Computed values

[HSE06 hybrid DFT] MgSe, thin (11-20)-oriented layer, approximately 8 Å thick: ionization energy = 6.9 eV
[DFT-LDA] Cd2ZnS2Se (P3m1), (11-20) surface, 4.1 Å film: ionization energy = 6.1 eV
[DFT (PBEsol)] MgCdCl4, nanosheet: ionization energy = 7.9 eV
[WC] ScBiSb2Te6, nanosheet (remark: doubtful): ionization energy = 4.8 eV
[DFT (PBE)] cubic SnTe, (001) slab, film 18.9 angstroms in thickness: ionization energy = 4.1 eV
[DFT (PBEsol)] diamond (C), (110) slab, 8.8 Å film with H-terminated surfaces: ionization energy = 3.1 eV
[DFT (PBE)] InGaNAs (R3m), (11-20) slab, film 3.7 angstroms in thickness (remark: doubtful: the cell's symmetry or starting geometry may have kept it from a lower structure): ionization energy = 5.2 eV
[DFT (PBEsol)] InN, thin (110)-oriented layer, thickness ~11 Å, B replacing the outermost In atoms: ionization energy = 6.0 eV
[rev-vdW-DF2] Y2ScGaN4 (Cm), (010) slab, film 8.1 angstroms in thickness: ionization energy = 3.7 eV
[HSE06@PBE] GeSiO4 (P2/c), (001) slab, film 7.0 angstroms in thickness: ionization energy = 8.5 eV
[HSE06 hybrid DFT] ThOS (P4/nmm), (100) slab, film 3.9 angstroms in thickness: ionization energy = 7.2 eV
[HSE06@PBE] GaAlN2 (P3m1), (11-20) surface, 9.4 Å film: ionization energy = 6.7 eV
[PBE+D3(BJ)] beta-Si3N4 (P63/m), (0001) surface, 7.3 Å film: ionization energy = 5.8 eV
[DFT (PBEsol)] beta-Ge3N4, (0001) slab, film 7.7 angstroms in thickness: ionization energy = 6.0 eV
[PBE+D3(BJ)] BiSbTe3 (R3m), nanosheet, 1L nanosheet: ionization energy = 5.1 eV
[DFT-LDA] GeSb2S4, neutral vacant germanium site in a sheet, simulation box of 28 atoms (remark: doubtful): ionization energy = 6.1 eV
[DFT (PBEsol)] PbSb2O6-type CaSb2O6 (P-31m), (11-20) slab, film 7.9 angstroms in thickness: ionization energy = 7.2 eV
[HSE06+D3(BJ)] tiemannite (HgSe), (110) slab, film 11.1 angstroms in thickness: ionization energy = 5.8 eV [observed: HgSe (F-43m): ionisation energy = 5.8 eV (photoelectric threshold)]
[HSE06 hybrid DFT] YTaO4 (I-4m2), (100) slab, film 6.0 angstroms in thickness: ionization energy = 6.6 eV
[HSE06@PBE] PbMgSe2 (R-3m), (11-20) surface, 4.1 Å film: ionization energy = 5.8 eV
[r2SCAN meta-GGA] PtS (P42/mmc), (101) surface, 12.1 Å film: ionization energy = 5.6 eV
[HSE06 hybrid DFT] CdMnTe2 (P3m1), (11-20) slab, film 4.5 angstroms in thickness (remark: not the ground state): ionization energy = 5.7 eV
[r2SCAN meta-GGA] LaOBiTe2 (P4/nmm), (110) slab, film 4.2 angstroms in thickness (remark: doubtful: the cells may differ in a second way, such as a distortion that only some of them made, so their differences needn't come from the stated change): ionization energy = 5.0 eV
[HSE06@PBE] GaAl4As5 (Imm2), (100) slab, film 8.0 angstroms in thickness: ionization energy = 5.7 eV
[r2SCAN meta-GGA] rutile SnO2, (001) slab, film 9.6 angstroms in thickness: ionization energy = 6.9 eV [observed: SnO2 (P42/mnm): ionisation energy = 7.9 eV]
[optB88-vdW] Bi2PV3C6, nanosheet (remark: doubtful): ionization energy = 6.0 eV
[vdW-DF-cx] ScInO3 (R3c), (11-20) slab, film 10.7 angstroms in thickness: ionization energy = 6.5 eV
[HSE06 hybrid DFT] Ga3P3H2 (R3m), nanosheet, 1L nanosheet (remark: doubtful): ionization energy = 4.0 eV
[DFT (PBEsol)] Hf2ZrS6, nanosheet: ionization energy = 6.3 eV
[rev-vdW-DF2] WSeTe, neutral vacant tellurium site in a sheet, simulation box of 36 atoms (remark: doubtful): ionization energy = 5.6 eV
[LAK] AlSb, thin (11-20)-oriented layer, approximately 11 Å thick: ionization energy = 5.2 eV
[r2SCAN meta-GGA] cotunnite-type CaH2 (Pnma), (010) surface, 8.9 Å film: ionization energy = 4.7 eV